Within LAK ΔSCF on r2SCAN geometries, a Ga atom (with a share of the trapped electrons; neighbours O at 1.87, 1.88 and 1.89 Å; nearest metal In at 2.70 Å; 1.62 Å from the defect) at an O vacancy (charge 0; the missing O was bonded to 2 In and 1 Ga; nearest metals Ga at 1.6 Å, In at 1.8 Å, In at 2.4 Å, Ga at 3.4 Å and In at 3.6 Å) in low-density a-InGaZnO4 model with ρ = 4.75 g·cm⁻³ (remark: not checked against measurements; a learned potential made the glass) is found to have a Ga 2p binding energy relative to the average for gallium in the defect-free film of -0.25 eV.
A Rh_Ga center in monoclinic Ga2O3 (charge 0, on the Ga site with 6 O at 1.94 to 2.07 Å, atom: Ga with 4 O at 1.83 to 1.87 Å, 3.4 Å from the defect) was studied in HSE06 ΔSCF on r2SCAN geometries (remark: such values missed their lab check, which had only other elements), where its ΔEB(Ga 2p) relative to the same site in the perfect lattice equals -0.10 eV and its Ga 2p core-level shift with respect to the site-averaged pristine bulk value equals -0.06 eV.